First-principles data

Formula, Space group, Case, Functional, Remark, Result
TiZrPb2O6, R3m, "point defect Ga(Pb), on the 3a site with 9 O neighbours at a mean 2.77 Å", r2SCAN, -, "distance from the Ga atom to its nearest neighbour, O (charge +1) 1.88 Å; displacement of the Ga atom from the lattice site (charge +1) 1.36 Å; distance from the Ga atom to its nearest neighbour, O (charge -1) 2.18 Å; displacement of the Ga atom from the lattice site (charge -1) 0.28 Å"
macedonite (TiPbO3), -, point defect Ga(Ti), r2SCAN, this charge state isn't settled, "distance from the Ga atom to its nearest neighbour, O (charge +1) 1.89 Å; displacement of the Ga atom from the lattice site (charge +1) 0.10 Å"
ferroelectric NbLiO3, R3c, point defect Ga(Li), HSE06, -, "distance from the Ga atom to its nearest neighbour, O (charge +2) 1.95 Å; displacement of the Ga atom from the lattice site (charge +2) 0.10 Å; distance from the Ga atom to its nearest neighbour, O (charge +1) 1.95 Å; displacement of the Ga atom from the lattice site (charge +1) 0.11 Å"
ferroelectric LiTaO3, R3c, Ga on Li's site, HSE06, -, "distance from the Ga atom to its nearest neighbour, O (charge +2) 1.94 Å; displacement of the Ga atom from the lattice site (charge +2) 0.14 Å; distance from the Ga atom to its nearest neighbour, O (charge 0) 2.24 Å; displacement of the Ga atom from the lattice site (charge 0) 0.42 Å"